First-principles data

formula & case & method & remark & mean optical permittivity \\
\hline
tetragonal (P42/nmc) Hf$_{0.5}$Zr$_{0.5}$O$_{2}$ co-doped with 3.12 at.% Ca and 6.25 at.% Ta (cation basis) & stress-free, one quasi-random Zr15Hf14Ta2CaO64 cell & r2SCAN meta-GGA & not checked against measurements; the tetragonal cell is distorted, and is tetragonal only on average & 4.92 \\
polar Pca2₁ phase of HfO$_{2}$ with 6.25 cat.% Ca and 12.5 cat.% Ta & stress-free, one quasi-random Hf26Ta4Ca2O64 cell & HSE06 hybrid DFT & not checked against measurements & 4.46 \\